According to PBE+SOC, Zr(Hf) in ordered Hf0.5Ti0.5Ge (Amm2, no. 38) (with 25% zirconium) has a density of states N(E) averaged over approximately EF ± 0.4 eV of 0.508 states/eV per atom.
At the DFT (PBEsol) level, the (11-20) face of ordered HgS0.5Se0.5 (P3m1, no. 156) (4.3 Å thick film) shows an ionisation energy of 5.50 eV.
According to PBE0@PBE, the (1 1 0) face of chalcopyrite silver gallium sulfide (I-42d, no. 122) (6.1 Å thick film) has an ionisation energy of 7.16 eV.
At the PET-OMat-S (machine-learned potential) level, an ultrathin sheet of V2SnPtS4Se4 shows a heat of formation of -0.48 eV/atom.
At the DFT (PBEsol) level, the (0001) surface of hcp Sc (P63/mmc) (12.7 Å film) shows a surface energy of 1.40 J m-2.
According to DFT (PBEsol), the (10-10) surface of TaNbN2 (P-3m1) (7.6 Å film) has a work function of 3.94 eV.
According to DFT (PBE), the (11-20) face of nickeline (nickel arsenide) (5.5 Å thick film) has a density of states N(E) averaged over approximately EF ± 0.4 eV of 0.672 states/eV per atom.
At the DFT-LDA level, NbSnSe4 (P2/m) (remark: doubtful: it includes the strain energy of another functional's geometry) shows a heat of formation of -0.54 eV/atom.
According to DFT-LDA, the (0 0 1) face of GaAlS3 (C2/m, no. 12) (20.6 Å thick film) has a computed lowest direct bandgap of 1.421 eV.
At the rev-vdW-DF2 level, the (0 0 1) face of ordered Hf0.5Ti0.5N (Pmmn, no. 59) (12.5 Å thick film) shows a work function of 3.73 eV.
At the PET-OMat-S (machine-learned potential) level, the (1 0 0) face of K2PtH4 (I4/mmm, no. 139) (14.2 Å thick film) shows a surface energy of 0.22 J m-2.
At the DFT (PBEsol) level, Si2CGe (Cm) shows a density of states N(E) averaged over approximately EF ± 0.2 eV of 0.142 states/eV per atom.
According to MACE-MPA-0 (machine-learned potential), Pb3Sn2SeSTe3 (C2, no. 5) has a V/N of 31.9 A^3/atom.
At the MACE-MPA-0 (machine-learned potential) level, CuAlPBr (R3m, no. 160) (remark: doubtful: it includes the strain energy of another functional's geometry) shows a heat of formation of -0.17 eV/atom.
According to DFT (PBE), the (1 0 0) face of tantalum tetratelluride (P4/mcc, no. 124) (19.9 Å thick film) has a surface energy of 0.09 J m-2.
According to DFT (PBE), Si(C) in TaWC (P3m1, no. 156) (1/9 substitution) has a density of states N(E) averaged over approximately EF ± 0.4 eV of 0.359 states/eV per atom.